Simulation summary

At the HSEsol level, InBN2 (P3m1, #156) (at the lattice parameters of GaBN2) shows a calculated band gap of 2.8 eV.
At the PBEsol level, Co2Pt (Cmcm) (-3.6% uniaxial strain along [100], other dimensions held) shows a density of states within about 0.2 eV of the Fermi level of 0.776 states/eV per atom, a spin polarisation near the Fermi level of -60.23 %, a largest spin moment on one atom of 1.710 μB, a magnetocrystalline anisotropy (positive for an easy axis) of 0.437 meV/atom, a magnetocrystalline anisotropy per volume (positive for an easy axis) of 6.010 MJ/m³ and an orbital moment of the most magnetic element of 0.049 μB.
At the HSE06 level, Y12AlSn3 (P4/mmm) (remark: doubtful: it includes the strain energy of another functional's geometry) shows a formation energy of -0.4 eV per atom.
At the r2SCAN level, AuO (P21/c, #14) shows a density of 11.96 g/cm³, a mean distance to the nearest neighbour of 2.018 Å, a lattice constant a of 5.907 Å, a lattice constant b of 3.775 Å, a lattice constant c of 5.655 Å and a β of the conventional cell of 110.4 °.